GaTaO4 in C2/m | GGA-PBEsol | electron band mass 1.52 m_0